First-principles data

r2SCAN meta-GGA gives B on the C site (B_C) (next to 1 Mo and 3 Si) in WMoSi3C5 in R3m (1/20 substitution) a unit-cell parameter a of 3.115 Å, a c of 40.88 Å, an average bond length at the dopant site (4 nearest neighbors) of 1.987 Å and a relative change in volume per atom of 0.804 %.